r²SCAN gives chalcopyrite Ga0.5Al0.5As a formation energy per atom of -0.5 eV atom⁻¹. r²SCAN predicts that Pd15P2 (R-3, rhombohedral) has a formation energy per atom of -0.3 eV atom⁻¹.